Q: What does r2SCAN give for Sc11Fe4In9 in Cmmm, no. 65?
A: The net magnetization is 0.0 μB/atom.

Task: estimate the r²SCAN+U result for NaZnCo2F8 in Cmmm, no. 65.
Answer: net magnetization 0.0 μB/atom

Task: estimate the r2SCAN result for ScCo4Zn in F-43m.
Answer: net magnetization 1.0 μB/atom

Task: estimate the r²SCAN+U result for RhMoO4 in I41md, no. 109.
Answer: net magnetization 0.0 μB/atom

Task: estimate the r2SCAN result for Ba8Au2Zn in P1, no. 1.
Answer: net magnetization 0.0 μB/atom

Task: estimate the r2SCAN result for Sc3ZrCo4 in P4/mmm, no. 123.
Answer: net magnetization 0.2 μB/atom

Q: What does r2SCAN give for NbFeRh14 in P4/mmm, no. 123?
A: The net magnetization is 0.0 μB/atom.

Task: estimate the r2SCAN result for MnCoRh4Ga2 in P4/mmm, no. 123.
Answer: net magnetization 1.0 μB/atom

Task: estimate the r²SCAN+U result for Rb2NpBr4Cl2 in C2/m, no. 12.
Answer: net magnetization 0.0 μB/atom

Task: estimate the r2SCAN result for LiCuNp2O2Se2 in P-4m2, no. 115.
Answer: net magnetization 0.0 μB/atom

Q: What does r2SCAN give for K2AgCaF6 in P4/mmm?
A: The net magnetization is 0.0 μB/atom.

Task: estimate the r²SCAN+rVV10 result for C10H10Cu2O12 in P21/c, no. 14.
Answer: net magnetization 0.0 μB/atom

Q: What does r²SCAN+U+rVV10 give for KTiSn2Cl8 in P2/m, no. 10?
A: The net magnetization is 0.0 μB/atom.

Task: estimate the r2SCAN result for Tl3Cu2CdF9 in P-3m1, no. 164.
Answer: net magnetization 0.1 μB/atom

Q: What does r2SCAN give for K3Li2NbF9 in P-3m1, no. 164?
A: The net magnetization is 0.1 μB/atom.

Task: estimate the r2SCAN result for Ni8Rh2Zn in C2/m, no. 12.
Answer: net magnetization 0.6 μB/atom